Computed values

Formula	Space group	Theory	Remark	Formation energy per atom [eV per atom]
InSeF	C2/m	HSE06+D3(BJ)	doubtful: it includes the strain energy of another functional's geometry	-1.5
In₄Ga₃AlAs₈	P-4m2	DFT-PBEsol	-	-0.2
MgPb₄Zn₂Te₇	Imm2	DFT-PBEsol	-	-0.2
Ti₅Co	Cmmm	DFT-r2SCAN	-	-0.1
CI₂OS	P2₁/c	r2SCAN+D3(BJ)	-	-0.4
Pd₂Al	P6₃/mmc	DFT (LDA)	doubtful: it includes the strain energy of another functional's geometry	-0.8
Ta3Pb3C4Ge2	Pmm2	PET-OMAD-S (machine-learned potential)	-	1.0
In₄BAs₃Sb₂	R3m	BEEF-vdW	-	0.1